According to HSE06 hybrid DFT, AuGe2Te2 (#15) has a computed band gap of 0.00 eV. At the r2SCAN meta-GGA level, CGa4N3Zr8 (#164) shows a computed band gap of 0.00 eV. At the r2SCAN+U level, Na3Pu2F8 (Cmmm) shows a computed band gap of 0.00 eV. According to r2SCAN+rVV10, Br2ClCs4H (#10) has a computed band gap of 3.60 eV. At the r2SCAN meta-GGA level, Rh3Si7 (#229) shows a computed band gap of 0.00 eV. At the r2SCAN meta-GGA level, CaGa2Pt3 (#191) shows a computed band gap of 0.00 eV. According to HSE06 hybrid DFT, ordered Hg0.5Zn0.5Se (#33) has a computed band gap of 1.07 eV. At the HSE06 hybrid DFT level, AsCrSe (#198) shows a computed band gap of 1.50 eV.